Calculated properties

At the ωB97X-D3(BJ) level, the reactant complex of the gas-phase ligand exchange MoH2(EtCp)2 + Al(CH3)3 → MoH(EtCp)2(CH3) + AlH(CH3)2 (spin singlet) shows a Mo–H distance (bond broken in the reaction) of 1.70 Å, a Mo-H MBO (bond broken on reaction) of 0.65, an Al–C distance (bond broken in the reaction) of 1.98 Å, an Al-C MBO (bond broken on reaction) of 1.06, a r(Mo–C) for the bond made in the reaction of 3.95 Å and a Mo-C MBO (bond formed on reaction) of 0.00.
According to optB86b-vdW on r2SCAN geometries, dissolved Rh in NiSi (Pnma) (rich limits set by the pure elements or spontaneous vacancies, ignoring other compounds) (remark: not checked against measurements) has an activation energy for interstitial diffusion at equilibrium under Ni-rich conditions, referenced to the most stable site of 3.37 eV and an activation energy for interstitial diffusion at equilibrium under Si-rich conditions, referenced to the most stable site of 4.35 eV.
At the HSE06-D3(BJ)//r2SCAN+rVV10 level, the reaction O-H* + InCp → O-In* + CpH (first ligand exchange) on monoclinic HfO2(-111) bearing 2.3 terminal OH and 2.3 bridging OH per nm² (hydroxylated) (slab area 1.31 nm² per cell) shows a calculated pre-reaction bandgap of the thin slab with surface states included of 5.93 eV, a slab HOMO energy vs. vacuum before reaction of -7.75 eV and a pre-reaction slab LUMO (vs. vacuum) of -1.82 eV.
At the r2SCAN meta-GGA level, Mg diffusing by the vacancy mechanism in TaN (P-62m, #189) (occupying the Ta lattice site, associated with a missing Ta atom) shows a net Bader charge of the Mg atom in the transition state of 1.73 e, a local magnetic moment on Mg in the transition state of 0 μB, a relaxation volume at the saddle point of 0.2 Å³ and a closest Mg-N contact in the saddle-point configuration of 2.10 Å.
At the binary-encounter-Bethe (BEB) theory on G0W0 levels//ωB97X-D3(BJ) level, gaseous Mo(C4H6)(CO)2 (name: (butadiene)dicarbonylmolybdenum) (remark: not checked against measurements) shows a maximum total EI cross section of 23.7 Å² and an electron kinetic energy at the ionisation cross-section peak (E_peak) of 74 eV.
According to optB88-vdW//rev-vdW-DF2, N2(ads) on C6H6-precovered Mo(110) with a C6H6 areal density of 1.7 × 10^14 cm⁻² (cell cross-section 1.75 nm^2) (remark: the same calculation in rev-vdW-DF2 missed its lab check on clean surfaces) has a surface binding energy of the adsorbate, E_b (negative if bound) of -1.53 eV.
At the r2SCAN+rVV10 on rescaled rev-vdW-DF2 geometries level, inward diffusion of F at the Al/Rh-terminated RhAl(110) surface (the most weakly bound atom of an adsorbed layer of 10.6 F atoms/nm² (8 per cell), with the others left on the surface, from its most stable site on the surface to that 2.15 to 4.3 Å deep) (remark: not checked against measurements; the layer reconstructs the surface, and other reconstructions may be lower; metastable, as a structure with another adatom moved lies lower) shows a ZPE-uncorrected overall barrier of 4.63 eV.
According to HSE06 hybrid DFT, a B substitutional on Ga next to a Fe substitutional on Ga in α-GaN (total magnetization (μB): 4 for q = +1, 5 for q = 0) (remark: may be a broken-symmetry spin state; such values missed their lab check) has an effective vibrational quantum ħΩ at charge +1 along the generalized coordinate Q between charge states +1 and 0 of 34 meV, an E_rel (q = 0, from the q = +1 geometry) of 1.13 eV, a S_HR in charge state 0, from the geometry of charge state +1 of 18, an effective vibrational quantum ħΩ at charge 0 along the generalized coordinate Q between charge states +1 and 0 of 60 meV and a photoluminescence linewidth at 0 K for recombination of a conduction-band electron with the defect in charge state +1 of 0.33 eV.
According to r2SCAN meta-GGA, Si3N4 (P31c) (α-Si3N4-type structure, in shear on (11-20) along [0001], other stresses relaxed) (remark: the indices depend on the axes' setting, which may be turned 180° about c from the usual one) has a strain perpendicular to the slip plane at a shear strain of 21% of -0.2 %, a strain perpendicular to the slip plane at a shear strain of 24.5% of 0.0 %, a strain perpendicular to the slip plane at a shear strain of 28% of 0.4 %, a strain perpendicular to the slip plane at a shear strain of 29.8% of 0.6 %, a strain perpendicular to the slip plane at a shear strain of 30.6% of 1.3 % and a strain perpendicular to the slip plane at a shear strain of 31.5% of 1.4 %.
According to RPBE on r2SCAN geometries, interstitial Pd in ZrN (Fm-3m) (remark: not checked against measurements; it pushes an atom of N off its site) has an E_sol(Pd) vs. bulk Pd of 7.87 eV.
According to HSE06 (relaxed in HSE06) + transition-state theory with r2SCAN prefactors, interstitial H in amorphous In-Ga oxide (In:Ga = 1:2) (mean over samples) (remark: a learned potential made the glass; the activation energy is too high, to judge by measurements) has a log10 D (cm²/s) at 100 °C, E_F at the CBM, with trapping in charge state -1 of -19.0.
At the LAK on r2SCAN geometries level, a Zn atom (bonded to 5 O; to 4 O without the defect; 2.94 Å from the defect) at interstitial H (charge -1; as a hydroxyl; nearest metals Zn at 2.3 Å, Zn at 2.5 Å, Zn at 2.5 Å, Zn at 2.6 Å and Ga at 2.9 Å) in amorphous In-Ga-Zn oxide (In:Ga:Zn = 1:1:4) (remark: such values missed their lab check; a learned potential made the glass; it may ionize in a larger cell; metals trap two of the electrons, and in HSE06 such forms are almost never as stable as charge +1; includes a lasting rearrangement of the glass) shows a ⁶⁷Zn C_Q of -15.5 MHz.
At the ωB97M-V//ωB97X-D3(BJ) (ωB97X-V for some structures) level, the gas-phase oxidative addition NiCl2 + CH4 → NiH(CH3)Cl2 (remark: this method missed its lab check on transition metals' reaction enthalpies; a species has a lower, rearranged form) shows a Δ_rH(298 K) of 185.0 kJ mol⁻¹, a ΔG_rxn (100 °C, 1 bar) of 230.2 kJ mol⁻¹, a ΔG_rxn (200 °C, 1 bar) of 241.6 kJ mol⁻¹, a ΔG_rxn (300 °C, 1 bar) of 252.5 kJ mol⁻¹ and a ΔG_rxn (400 °C, 1 bar) of 263.0 kJ mol⁻¹.
At the transition-state theory on rev-vdW-DF2//r2SCAN+rVV10 level, the reaction H2O(g) → OH* + H* (dissociative adsorption) at two atoms of one trimer (bare As and bare As) on (2×2) reconstruction of clean GaAs(111)B (periodic surface cell, 1.66 nm²) (remark: r2SCAN+rVV10 missed its lab check on barriers) shows a decadic logarithm of the rate per available site in 1/s, from the gas phase over the barrier, at 1 Torr and 400 °C of -12.5, a decadic logarithm of the rate per available site in 1/s, from the gas phase over the barrier, at 1 Torr and 550 °C of -9.6 and a decadic logarithm of the rate per available site in 1/s, from the gas phase over the barrier, at 1 Torr and 700 °C of -7.6.
At the HSE06 ΔSCF on r2SCAN+rVV10 geometries level, an O atom (in CHO2; bonded to C, and to La of the surface; accepting an H bond from O) of the adsorbed product of the step OH* + HCOOH → O2CH* + H2O on hydroxylated hexagonal La2O3(0001), with 10.0 OH per nm² (coverage 0.83 per nm²) (remark: not checked against measurements; one of several forms of this termination; the surface is metastable, as it has a lower form; the product may have lower forms; a little less sure, as it converged slowly) shows an O 1s core-level shift (CLS) from the line of O bound to C in gas-phase HCOOH of -2.98 eV.
According to HSE06 hybrid DFT, a near-interface N vacancy complexed with 2 H atoms for Si3N4 on the polar faces of GaN (interface 1, GaN (0001) (Ga face)/amorphous Si3N4, d = 1.5 Å into the Si3N4) (remark: one site in one model; a metastable level; the passivant doesn't stay bonded at the defect; the defect moves or rebonds away from this site; this method missed its lab check) has a (+3/+2) charge transition level above the VBM of GaN of 1.86 eV.